Computed values

We ran vdW-DF2 on SnInCu2Au2 (#107) and found that its V/N is 21.3 Å³/atom.
When Ti2VAlC2 (P3m1) is calculated with HSE06, the N(E) within ~0.4 eV of EF is 0.272 states/eV per atom.
We ran PET-OMAD-S+D3(BJ) (machine-learned potential) on Al4Se3S3 (#8) and found that its V/N is 19.9 Å³/atom.
When Ga4Pb3MgO10 (#1) is calculated with PBEsol, the polycrystalline shear modulus in the Voigt-Reuss-Hill approximation is 30.66 GPa, the polycrystalline Young's modulus (Hill) is 78.54 GPa, the Poisson's ratio (Voigt–Reuss–Hill average) is 0.281, the longitudinal sound velocity vl (polycrystalline) is 3.831 km s⁻¹ and the shear sound speed (polycrystalline) is 2.115 km s⁻¹.
When Zr3HfH8 (#139) is calculated with LDA, the V/N is 8.7 Å³/atom.
When Ti2Sr2Ba2Te3Se5 (#1) is calculated with PET-OMat-S (machine-learned potential), the Debye temperature ΘD from the average sound velocity is 155.5 K.
When Ba4SbBiO (#107) is calculated with PBEsol, the ΔEf is -1.54 eV atom⁻¹.
When Ga6Se5S (P3m1) (at 6 GPa) is calculated with r²SCAN+D3(BJ)-ATM, the V/N is 21.3 Å³/atom.
When MgBaOS (#186) is calculated with r²SCAN+D3(BJ)-ATM, the low-frequency dielectric constant is 9.1.
When Nb2RuAg (P4/mmm) is calculated with MS-PBEl, the N(E) within ~0.2 eV of EF is 0.773 states/eV per atom and the average electron speed at the Fermi level is 4.980 10⁵ m/s.
When BiInScO2 (#107) ((001) biaxial strain, ε = +1.2%) is calculated with PBEsol (remark: without LO-TO splitting), the maximum zone-center phonon frequency (no LO-TO splitting) is 532 cm^-1.
When MoB2 (#59) is calculated with r2SCAN, the crystallographic density Dx is 6.839 g/cm^3, the average nearest-neighbor distance ⟨dNN⟩ is 1.953 Å, the length of lattice vector a is 2.922 Å, the unit cell dimension b is 4.629 Å, the c is 4.221 Å and the mean bond length between the Mo site and its 8 nearest neighbours is 2.306 Å. As measured, MoB2 (hexagonal, P6/mmm) has a density of 8 g/cm³.